Computed values

Q: What does PET-OMAD-S (machine-learned potential) give for Ti5Ge in Cmmm, No. 65 (remark: without LO-TO splitting)?
A: The highest zone-center phonon is 265 cm⁻¹.

Q: What does HSE06 hybrid DFT give for Mg6SeTe5 in R3, No. 146 (ε_biax = +1% in the (10-10) plane) (remark: without LO-TO splitting)?
A: The highest zone-center phonon is 274 cm⁻¹.

Task: estimate the MACE-MPA-0 (machine-learned potential) result for ScAgZnAl in F-43m (+3% biaxial strain in the (001) plane, other dimensions held) (remark: without LO-TO splitting).
Answer: highest zone-center phonon 208 cm⁻¹

Q: What does r2SCAN meta-GGA give for NiPdZn2As2 in P-4m2, No. 115 (remark: without LO-TO splitting)?
A: The highest zone-center phonon is 234 cm⁻¹.